First-principles data

HSE run on WMoSe3Te (C2/m), sheet, 1 layer finished: theoretical minimum direct band gap = 1.773 eV
PET-OMAD-S (machine-learned potential) run on orthorhombic GaAlNP (Pmm2), Zn substitutional on Ga, 1 in 8 finished: substitutional energy = 0.54 eV